Computed values

- K2MgZrSeS3 (Pm): LDA (remark: doubtful: it includes the strain energy of another functional's geometry) enthalpy of mixing ΔH_mix from the P2/m end members K2MgZrS4 and K2MgZrSe4 1.268 meV per atom